Computed values

Compound; Space group; System; Theory; Remark; per-interstitial energy change if relaxed from the site found by a DFT search instead [eV]
Al3Sc (scandium trialuminide); Pm-3m; randomly distributed H interstitials, 5.8 for every 100 lattice sites, starting position chosen with an ML potential; r2SCAN on PBEsol geometries; the interstitials may not be on their most stable site; 0.02